CH₃NCH₂/Rh(111)
functional: rev-vdW-DF2
nearest-neighbour C_ads–Rh_surf distance: 2.07 angstrom
nearest-neighbour N_ads–Rh_surf distance: 2.06 angstrom
r(C–H) within the adsorbate: 1.10 angstrom
longest C–N bond in the adsorbed species: 1.47 angstrom